DFT results

Within r²SCAN+rVV10, a SnS/Bi2Se3 van der Waals heterostructure (remark: unreliable, as it has next to no gap) is found to have an interlayer binding energy of 17.6 meV/Å^2, an interface spacing of 3.22 Å and an interface dipole Δ of -0.243 eV.
Experimentally, Sc2Se3 (Fddd) has a density of 4.55 g/cm³ (Sc2S3 type, orthorhombic, 298 K) and a cohesive energy of 4.91 eV per atom (heats of formation). Within r2SCAN, Sc2Se3 (space group Fddd) is found to have a density ρ of 4.48 g/cc, a decomposition energy (negative if stable) of -100 meV/atom and an E_coh of 5.10 eV atom⁻¹.
Within r²SCAN+rVV10, tetragonal Cu2ZnSnS4 (001) with a rhombohedral RbLaO2 (10-14) overlayer is found to have a work of separation per unit area of 1.17 J/m2 and a shortest interatomic distance across the interface of 1.95 Å.
P4/mmm FePd(101) on Imma BaAg2(011) was studied in r²SCAN+rVV10, where its work of separation per unit area equals 1.92 J/m2, its shortest interatomic distance across the interface equals 2.61 Å and its contact potential difference (CPD) equals 2.38 eV.
cubic ZrN (100) with a cubic Ag (100) overlayer was studied in r²SCAN+rVV10, where its work of separation per unit area equals 1.60 J/m2, its shortest interatomic distance across the interface equals 2.59 Å and its contact potential difference (CPD) equals 2.16 eV.
InAs (001) contacted by HfSi2 was studied in r2SCAN, where its areal energy density of the interface equals 0.182 J/m2.
Within r²SCAN+rVV10, cubic Si (100) with a rhombohedral TlBiS2 (10-11) overlayer, fit 3 is found to have a work of separation per unit area of 1.28 J/m2, a shortest interatomic distance across the interface of 2.15 Å and an interface dipole Δ of -0.848 eV.
orthorhombic CsPbBr3 (010) with a tetragonal Pb2ZrTiO6 (110) [perovskite (100)] overlayer was studied in r²SCAN+rVV10 with HSE06 band edges, where its ΔE_v (film relative to the substrate) equals -1.58 eV and its ΔE_c (film relative to the substrate) equals 0.216 eV.
Pm-3n Nb3Te(111) on R-3 MgPSe3(0001) was studied in r²SCAN+rVV10 (remark: this method failed a lab check: work of separation), where its work of separation per unit area equals 2.39 J/m2.
Fmmm Cs2P3(111) on R-3m NaTlO2(10-11) was studied in r²SCAN+rVV10, where its work of separation per unit area equals 0.569 J/m2, its shortest interatomic distance across the interface equals 2.73 Å and its interface dipole Δ equals -1.10 eV.
Within r²SCAN+rVV10, orthorhombic Ca2SnO4 (010) with a hexagonal Re (0001) overlayer is found to have a shortest interatomic distance across the interface of 1.79 Å and an interface dipole Δ of 0.378 eV.
cubic LaAlO3 (110) with an orthorhombic P (010) overlayer was studied in r²SCAN+rVV10, where its work of separation per unit area equals 0.412 J/m2, its shortest interatomic distance across the interface equals 2.77 Å and its interface dipole Δ equals -0.0237 eV.
P63/mmc MoS2(0001) on P41212 SiO2(101) was studied in r²SCAN+rVV10 with HSE06 band edges, where its ΔE_v (film relative to the substrate) equals 3.66 eV and its ΔE_c (film relative to the substrate) equals -2.45 eV.
Within r²SCAN+rVV10 with HSE06 band edges, a Cu (110) contact to single-layer SnSe2 (remark: the sheet didn't stay whole; this method failed a lab check: a barrier's change between two contacts, against spectra) is found to have a Schottky barrier to the conduction band of 0.267 eV and a Schottky barrier to the valence band of 1.17 eV.
the Hf0.5Si0.5O1.22N0.52/4H-SiC heterojunction was studied in r²SCAN with hybrid band edges (remark: a learned potential made the glass), where its ΔE_v (semiconductor relative to the insulator) equals 1.35 eV.
tetragonal Cu2ZnGeS4 (001) with an orthorhombic CaTiO3 (010) overlayer was studied in r²SCAN+rVV10, where its work of separation per unit area equals 0.949 J/m2, its shortest interatomic distance across the interface equals 1.91 Å and its interface dipole Δ equals -1.89 eV.
Within r²SCAN+rVV10 with HSE06 band edges, Fm-3m Al(110) on P2/c YTaO4(001), fit 4 (remark: this method failed a lab check: a barrier's change between two metals on one substrate) is found to have a Schottky barrier to the conduction band of 0.583 eV and a Schottky barrier to the valence band of 5.05 eV.
Within r2SCAN, Mg2Si2AsP3 (space group C2) is found to have a density ρ of 2.64 g/cc, a decomposition energy (negative if stable) of 3 meV/atom and an E_coh of 3.72 eV atom⁻¹.
Within r²SCAN+rVV10 with HSE06 band edges, P-4m2 InGaSb2(100) [zincblende (110)] on P6322 BaAl2O4(0001) is found to have a ΔE_v (film relative to the substrate) of 3.41 eV and a ΔE_c (film relative to the substrate) of -2.11 eV.
Within r²SCAN+rVV10 with HSE06 band edges, P63/mmc Li3As(0001) on F-43m AlSb(111)B is found to have a ΔE_v (film relative to the substrate) of -0.300 eV and a ΔE_c (film relative to the substrate) of -0.772 eV.
Within r²SCAN+rVV10 with HSE06 band edges, cubic Cu (100) on cubic SrZrO3 (100) (remark: this method failed a lab check: a barrier's change between two metals on one substrate) is found to have a Schottky barrier to the conduction band of 1.43 eV and a Schottky barrier to the valence band of 3.42 eV.
Bi(0001) on B2O3(01−11) (trigonal boria structure) was studied in r²SCAN+rVV10 with HSE06 band edges, where its Schottky barrier to the conduction band equals 2.75 eV.
orthorhombic YSi (010) on tetragonal CaCrO4 (100) was studied in r²SCAN+rVV10 with HSE06 band edges (remark: this method failed a lab check: a barrier's change between two metals on one substrate), where its Schottky barrier to the conduction band equals 0.196 eV and its Schottky barrier to the valence band equals 3.36 eV.
Within r²SCAN+rVV10, rhombohedral RbHoS2 (0001) with a cubic TiW (111) [bcc (111)] overlayer, fit 2 is found to have a shortest interatomic distance across the interface of 3.50 Å and an interface dipole Δ of 1.67 eV.
Within r²SCAN with HSE06 band edges, Co3Rh/Al2O3 (remark: a learned potential made the glass; doubtful) is found to have a Schottky barrier to the valence band of 3.77 eV.
Within r²SCAN+rVV10, tetragonal AgInS2 (110) with a tetragonal V3B2 (201) overlayer (remark: this method failed a lab check: work of separation) is found to have a work of separation per unit area of 2.42 J/m2.
orthorhombic CuSe2 (101) with a cubic HoTe (100) overlayer was studied in r²SCAN+rVV10, where its work of separation per unit area equals 2.26 J/m2, its shortest interatomic distance across the interface equals 2.72 Å and its contact potential difference (CPD) equals -1.98 eV.
F-43m ZnSe(110) on I-42d CuGaS2(101) was studied in r²SCAN+rVV10 with HSE06 band edges, where its ΔE_v (film relative to the substrate) equals -0.302 eV and its ΔE_c (film relative to the substrate) equals -0.144 eV.
Within r²SCAN+rVV10, cubic LiCl (100) with a monoclinic ZnV2O6 (10-1) overlayer is found to have a work of separation per unit area of 0.350 J/m2, a shortest interatomic distance across the interface of 2.01 Å and an interface dipole Δ of 0.583 eV.
tetragonal Ag2ZnSnS4 (001) with a cubic AlP (100) overlayer was studied in r²SCAN+rVV10, where its work of separation per unit area equals 1.72 J/m2, its shortest interatomic distance across the interface equals 2.39 Å and its interface dipole Δ equals 1.30 eV.
Within r²SCAN+rVV10, P-3m1 ZrS2(0001) on P-3m1 MgO2H2(0001) is found to have a work of separation per unit area of 0.261 J/m2, a shortest interatomic distance across the interface of 2.46 Å and an interface dipole Δ of 0.996 eV.
Within r2SCAN, the Y0.6Al0.4O1.29N0.14/4H-SiC heterojunction (remark: a learned potential made the glass) is found to have a volumetric mass density of the gate dielectric of 4.24 g/cc and an insulator's high-frequency relative permittivity ε_∞ of 3.58.